Calculated properties

Task: estimate the HISS result for substitutional F at the O site in a-InGaZnO with In:Ga:Zn = 1:3:2 (O site originally coordinated by Ga (1.87 Å) and two In (2.07 and 2.07 Å)) (remark: a learned potential made the glass; not checked against measurements; one site in one model).
Answer: Fermi level, counted upwards from the conduction band minimum, at which the ion takes two electrons and parts into a neutral O vacancy and a distant ion (charge +1) -0.17 eV

Task: estimate the HSE06 result for the point defect C(O) in hexagonal lanthanum oxide (total magnetic moment 0 μB for q = +6 and 1 μB for q = +5, metastable configuration at q = +6) (remark: one charge is never the lowest (negative U); an unsure charge correction; such values missed their lab check).
Answer: emission width at 0 K (electron capture at charge +6) 0.41 eV

Q: What does LAK on r2SCAN geometries give for an O atom (bonded to 1 In, 1 Ga and 1 Zn; to 2 In, 1 Ga and 1 Zn without the defect; 2.47 Å from the defect) at interstitial H (charge -1; as a hydroxyl; nearest metals Ga at 2.5 Å, Ga at 2.6 Å, Ga at 2.6 Å, In at 2.8 Å and In at 2.8 Å) in amorphous phase of In-Ga-Zn-O with 3:2:1 cation stoichiometry (remark: such values missed their lab check; a learned potential made the glass; it may ionize in a larger cell; metals trap two of the electrons, and in HSE06 such forms are almost never as stable as charge +1; includes a lasting rearrangement of the glass)?
A: The quadrupole coupling C_Q of ¹⁷O is 3.48 MHz.

Q: What does r2SCAN on r2SCAN+rVV10 geometries give for a surface Hf atom (bonded to 6 O, and to O of the adsorbate; 2.0 Å below the adsorbate-free surface's top heavy atom) beside reacted COS (turned into CHO2S (with OH from the slab, on Hf)) on hydroxylated m-HfO₂(1̄11) with terminal and bridging OH coverages of 2.3 and 2.3 nm⁻² (coverage 0.76 × 10¹⁴ cm⁻²) (remark: other products may be lower)?
A: The Bader charge of Hf (ground state) is 2.65 e and the Bader charge of Hf (with the core hole, counting its charge) is 2.79 e.

Q: What does r2SCAN+rVV10 give for the band of the Si-O stretch of OH bonded to Si (2 modes per cell) at the reacting site before the step O-H* + O-MoO2Cl* → (O)2MoO2* + HCl (earlier: MoO2Cl2 binds at O-H and loses Cl as HCl) on Si(100)-(2×1) surface made up of H–Si–Si–OH dimers with all OH groups on one side of the row (cell area 1.2 nm²) (remark: not checked against measurements)?
A: The infrared intensity (per cell, field normal to the surface) is 39 km/mol.

Task: estimate the r2SCAN+rVV10//rev-vdW-DF2 result for Ni(tmeda)Cl2 adsorbed on Al/Ni-terminated NiAl(110) precovered with 3.0 CH3CH(CH2)CH3 per nm² (1.64 nm² cell, tmeda: tetramethylethylenediamine) (remark: the same calculation in rev-vdW-DF2 missed its lab check on clean surfaces; may be bound too weakly, as this method favours another spin).
Answer: adsorption energy (negative if bound) -0.87 eV and change in adsorption energy from the clean surface (positive if weaker) 0.57 eV

Task: estimate the r²SCAN result for hydrogen interstitial (H_i) in amorphous Sn-Zn oxide with Sn:Zn = 1:2 (model 5 (154 atoms/cell), Fermi level at EC, reservoir ½H₂) (remark: a learned potential made the glass; not checked against measurements).
Answer: formation energy at the most stable site (charge +1) -1.21 eV and formation energy at the most stable site (charge -1, counting only the hydride at -1) 0.55 eV

Q: What does r2SCAN+rVV10 give for a bilayer of GaSe-type GaInS2 (S-Ga-In-S from the bottom) on ZrS2 in AbC AccA stacking (site letters run upward, cations lowercase and anions uppercase, layers constrained to equal in-plane lattice constants) (remark: not checked against measurements)?
A: The valence band maximum relative to the vacuum above (at 0.21 of the way from Γ to K) is -6.771 eV, the share of the valence band maximum on layer 1 from the bottom is 12 %, the share of the valence band maximum on layer 2 from the bottom is 88 %, the conduction band minimum relative to the vacuum above (at M) is -5.684 eV, the share of the conduction band minimum on layer 1 from the bottom is 99 % and the share of the conduction band minimum on layer 2 from the bottom is 1 %.

Task: estimate the DD-r2SCAN result for the point defect W(Si) in zincblende silicon carbide (M_tot = 0 μ_B at q = +2, M_tot = 1 μ_B at q = +1) (remark: such barriers missed their lab check, and real ones can be far lower).
Answer: Marcus capture barrier (electron capture at charge +2) 0.85 eV, classical capture barrier from the configuration-coordinate curves (hole capture at charge +1) 0.58 eV and Marcus capture barrier (hole capture at charge +1) 0.57 eV

Task: estimate the ωB97M-V/C-PCM//B3LYP-D4 result for the Ge–N hydrolysis step in wet etching of surface-oxidized germanium nitride by pure water (GeF₃-NHGe(OH)₃ cluster) (associative reaction in pure water with 3 more waters included explicitly) (remark: this method missed its lab check; no saddle was found, so a constrained structure stands in for it).
Answer: Gibbs energy of the first transition state relative to the separated reactants (Ge-O forms, 25 °C) 16.3 kJ/mol

Task: estimate the r2SCAN with semicore states result for an O atom (bonded to 3 In and 1 Zn at 1.96 to 2.37 Å) in a-In-Zn-O (cation ratio In:Zn = 1:3) (pristine structure from quench run 6) (remark: such values missed their lab check; a learned potential made the glass).
Answer: quadrupole coupling C_Q of ¹⁷O 2.91 MHz

Task: estimate the r2SCAN+rVV10 result for a top Sn atom (originally bonded to 6 F) carrying 3 tfac (the surface has 3 F fewer; tfac = trifluoroacetylacetonate) on SnF₄ (001) (1.65 nm² surface cell) (remark: a state may be metastable; crowded by its periodic images).
Answer: Bader charge of the Sn atom 2.70 e, total Bader charge of the ligands -1.69 e, outward displacement of the Sn atom 2.18 Å, length of the Sn atom's shortest bond to the surface 2.15 Å and number of the Sn atom's remaining bonds to the surface 2

Q: What does PBEsol ΔSCF on r2SCAN+rVV10 geometries give for a surface Ta atom (bonded to H and 10 Ta, and to Si of the adsorbate; 0.1 Å above the adsorbate-free surface's top heavy atom; Ta-Ta 2.77 to 3.61 Å, Ta-adsorbate Si 2.54 Å; one of 2 alike) beside reacted Si2H6 (split into H2Si2 (on Ta) and 4 × H (on Ta)) on adsorbate-free Ta(110) (coverage 0.81 × 10¹⁴ cm⁻²) (remark: its lab check passed, but had no case like this; other products may be lower)?
A: The core-level Ta 4f7/2 binding energy (from the Fermi level, calibrated to one measured line) is 21.82 eV and the core-level Ta 4f7/2 binding-energy shift (relative to the substrate's own line) is 0.25 eV.

Task: estimate the ωB97X-D3(BJ) result for the prereactive complex in the gas-phase abstraction reaction of Ta(CH₃O)₅ with CH₃ forming Ta(CH₃O)₄(HCHO) and CH₄ (calculated as a doublet).
Answer: C-H distance (bond that the reaction breaks) 1.10 Å, C-H Mayer bond order (bond that the reaction breaks) 0.96, C-H distance (bond that the reaction forms) 2.88 Å and C-H Mayer bond order (bond that the reaction forms) 0.00

Task: estimate the HSE06 result for the As(Ga)–Ga(As) pair in GaAs (gallium arsenide) (charge +1, spin 1/2, about Cs symmetry, nucleus: Ga with 1 Ga at 2.39 Å and 3 As at 2.45 to 2.47 Å, 2.39 Å from the atom with the most spin) (remark: probably depends on the cell's size; sensitive to the k-mesh; rough, as it's sensitive to the k-mesh; the isotropic part lacks core polarization).
Answer: isotropic ⁶⁹Ga hyperfine coupling a -56.5 MHz and axial ⁶⁹Ga hyperfine coupling b (A∥ = a + 2b) -0.77 MHz

Task: estimate the HSE06 result for Cu interstitial near the amorphous HfO₂/amorphous InGaZn₄O₇ interface (1.7 Å from interface 2 on the a-InGaZn₄O₇ side, q = +3: 4 O neighbours, q = +1: 3 O + 2 Zn neighbours) (remark: one site in one model; the glass itself may hold the carrier; includes a wider rearrangement of the stack; the defect moves or rebonds away from this site; its depth differs with its charge).
Answer: transition level above valence band of amorphous InGaZn4O7 (+3/+2) 0.68 eV, transition level below conduction band of amorphous InGaZn4O7 (+3/+2) 1.79 eV, transition level above valence band of amorphous HfO2 (+3/+2) 0.71 eV and transition level below conduction band of amorphous HfO2 (+3/+2) 4.85 eV

Q: What does HISS give for Au on Ga's site in beta-Ga2O3 in C2/m (on the Ga site with 6 O neighbours at a mean 2.00 Å, net spin 0 μB at charge 0 and 1 μB at charge -1) (remark: such values missed their lab check)?
A: The relaxation energy (charge 0, from the geometry of charge -1) is 1.50 eV, the Huang Rhys factor (charge 0, from the geometry of charge -1) is 31, the effective phonon energy (charge 0, along the 0/-1 configuration coordinate) is 43 meV, the relaxation energy (charge -1, from the geometry of charge 0) is 1.56 eV, the Huang Rhys factor (charge -1, from the geometry of charge 0) is 38 and the effective phonon energy (charge -1, along the 0/-1 configuration coordinate) is 37 meV.

Q: What does HSE06 on r2SCAN+rVV10 geometries give for layered hexagonal (held flat) ZnS with Ca on 4.17% of the cation sites (stress-free, one quasi-random Zn46Ca2S48 cell) (remark: not checked against measurements)?
A: The highest filled level relative to the wurtzite phase's (aligned at the anions) is 0.17 eV and the lowest empty level relative to the wurtzite phase's (aligned at the anions) is -0.67 eV.

Q: What does HSE06 give for an N vacancy near the interface of Si3N4 on the polar faces of Al0.25Ga0.75N (1.4 Å into the Al0.25Ga0.75N from interface 1, the metal face, (0001), of Al0.25Ga0.75N against Si3N4, at a site bonded to 4 Ga) (remark: one site in one model; a metastable level; this method missed its lab check)?
A: The transition level above valence band of Al0.25Ga0.75N (+3/+2) is 0.74 eV, the transition level below conduction band of Al0.25Ga0.75N (+3/+2) is 2.98 eV, the transition level above valence band of amorphous Si3N4 (+3/+2) is -0.01 eV, the transition level below conduction band of amorphous Si3N4 (+3/+2) is 4.45 eV, the transition level above valence band of Al0.25Ga0.75N (+2/+1) is 0.55 eV and the transition level below conduction band of Al0.25Ga0.75N (+2/+1) is 3.17 eV.

Q: What does r2SCAN+rVV10//rev-vdW-DF2 give for the reaction Hf(N(CH3)2)3(Cp)* + H* → Hf(N(CH3)2)3* + CpH* on Hf/N-terminated HfN(100) (remark: the same calculation in rev-vdW-DF2 missed its lab check; the path may rise further; only an estimate, as no saddle converged)?
A: The activation barrier from the separately adsorbed reactants is 2.76 eV.

Task: estimate the RPBE//r2SCAN+rVV10 result for the etch step (*NH)2(*O)SiF + HF(g) + NH3(g) → (*NH)(*O)SiF2 + *NH2 + NH3(g) (HF breaking the Si-N back bond, with NH3 as the proton's relay) on amorphous Si₂N₂O with NH₂, OH and NH surface densities of 1.7, 3.4 and 3.4 nm⁻², respectively (cleaving the 1.71 Å bond of the Si initially bound to F, O, N and N at 1.59, 1.64, 1.69 and 1.71 Å, respectively, 1.18 nm² slab cell) (remark: r2SCAN+rVV10 missed its lab check on barriers; a higher saddle may lie on the way; a proton is already shared or passed in the adsorbed state; its edge-sharing tetrahedra may be unusually reactive; one patch of a glass that a learned potential made; one site of one small amorphous model; the surface is metastable, as it has a lower form).
Answer: activation barrier (from the adsorbed state) 0.79 eV

Task: estimate the LDA result for a periodic (001) heterostructure of alternating B1-phase MgO and ZnO layers (superlattice of 2 and 2 alternating cation planes, stress-free, P4/nmm, pseudocubic a ≤ b, clamped single domain at 0 K) (remark: not checked against measurements; r2SCAN+rVV10 misses the rise in permittivity seen in real (Be,Mg)O films).
Answer: mean static permittivity 15.0, static permittivity normal to the layers 14.0, static permittivity along a 15.5, static permittivity along b 15.5 and static permittivity along c 14.0

Q: What does optB88-vdW//rev-vdW-DF2 give for the reaction Pt(CH3C(O)CHC(CH2)O)(acac)* → Pt(acac)* + CH3C(O)CHC(CH2)O* on Si-terminated PtSi(011) (axes b < a < c) (acac: acetylacetonate) (remark: the same calculation in rev-vdW-DF2 missed its lab check)?
A: The activation barrier from the adsorbed reactant is 0.34 eV.

Task: estimate the RPBE//rev-vdW-DF2 result for the I-elimination step cyclo[CH(SiI₂)CHCHCHCH]* → cyclo[CH(SiI)CHCHCHCH]* + I* on a Ti₅Si₃(0001) slab with Si/Ti termination (remark: not checked against measurements; the surface itself rearranges; the program warned about an electronic state).
Answer: reaction energy (each species adsorbed separately) -1.23 eV